Q: What does EAM (force field) give for the (11-20) facet of Fe-Pt-Ni compound Fe2PtNi in R-3m (6.5 Å film)?
A: The surface energy is 2.36 J/m².

Task: estimate the PBEsol result for a neutral Ga-on-Si antisite in RuCoGaSi in F-43m (32-atom cell, from the pure elements).
Answer: formation energy 0.18 eV

Q: What does r²SCAN give for Nb2AlW12 in I4/m?
A: The density is 16.68 g/cm³, the mean distance to the nearest neighbour is 2.730 Å, the lattice constant a is 7.119 Å, the lattice constant c is 9.500 Å, the mean distance from Al to its 14 nearest neighbours is 2.931 Å and the mean distance from Nb to its 14 nearest neighbours is 2.946 Å.

Task: estimate the HISS result for the (001) surface of GeO2 in C2/m (10.5 Å film) (remark: doubtful: it includes the strain energy of another functional's geometry).
Answer: surface energy 0.67 J/m²

Q: What does r2SCAN+D3(BJ)-ATM give for Nb at the Ti position (NbTi) in strontium titanium ruthenium oxide (Sr3Ti2RuO9) in Cmmm (1 in 4) (remark: doubtful: it includes the strain energy of another functional's geometry)?
A: The substitution energy is 0.71 eV.

Q: What does MACE-MPA-0 (machine-learned potential) give for copper tin telluride (Cu2SnTe3) in Cm?
A: The volume is 29.5 Å³ per atom.

Task: estimate the r²SCAN result for Al at the Ge position (AlGe) in GaGe2Bi in I-42d (1 in 16).
Answer: density of states within about 0.4 eV of the Fermi level 0.140 states/eV per atom

Task: estimate the r2SCAN+D3(BJ) result for Mo2W3S6Se4 in Cm.
Answer: volume 19.0 Å³ per atom

Q: What does PET-OMat-S (machine-learned potential) give for scandium titanium silicide (ScTiSi) in P4/nmm?
A: The bulk modulus is 97 GPa.

Q: What does HSE06 give for a (10-10) film of Ca3Mg3In2Ga (about 14 Å thick (on the ordered crystal's own axes)) (remark: doubtful)?
A: The work function is 3.20 eV.

Q: What does PBEsol give for Ba at the Cs position (BaCs) (site 1 of 2) in cesium rhodium fluoride (Cs3RhF6) in R-3 (1 in 9)?
A: The net spin moment of the cell is 1 μB and the largest spin moment on one atom is 0.380 μB.

Task: estimate the PBEsol result for the (11-20) facet of Al4InP3Sb2 in R3m (4.1 Å film).
Answer: ionization potential 5.52 eV

Q: What does r2SCAN+SOC give for F at the N position (FN) in WNb2CN2 in P-6m2 (1 in 8)?
A: The density of states within about 0.4 eV of the Fermi level is 0.302 states/eV per atom.

Task: estimate the HSE06 result for the Sc-Rh-In compound Sc3Rh2In4 in P-6.
Answer: density of states within about 0.4 eV of the Fermi level 0.417 states/eV per atom

Task: estimate the HSE06 result for titanium indium gallium selenide (Ti6InGaSe) in F-43m.
Answer: density 5.599 g/cm³, mean distance to the nearest neighbour 2.572 Å, lattice constant a 8.677 Å, mean distance from Ga to its 12 nearest neighbours 3.079 Å and mean distance from In to its 12 nearest neighbours 3.079 Å

Q: What does HSE06 give for As at the Ge position (As_{Ge}) in vanadium germanide (V7Ge) in Pm-3 (1 in 4)?
A: The density of states within about 0.4 eV of the Fermi level is 0.621 states/eV per atom.